## CrRh5Pt6 (space group Immm)
r2SCAN results
magnetic moment at the Cr site: -2.95 μ_B

## Zn2AgBa8 (space group C2/m)
r2SCAN results
magnetic moment at the Zn site: 0.05 μ_B

## PdLa2Ca (space group Pnma)
r2SCAN results
magnetic moment at the La site: 0.06 μ_B

## GaFeMn2O6 (space group P1)
r2SCAN+U results
magnetic moment at the Fe site: -3.90 μ_B